Simulation summary

| crystal | symmetry | system | method | remark | vacuum work function [eV] |
|---|---|---|---|---|---|
| tetragonal SnIn$_{4}$Mg$_{4}$ (001) surface | I4/mmm, #139 | 4.4 Å thick film | HSEsol | doubtful | 3.77 |